Calculated properties

Compound, Space group, Functional, ΔE_f [eV per atom]
In2Ti6N7, "P6_3/mmc, #194", DFT (r2SCAN), -1.6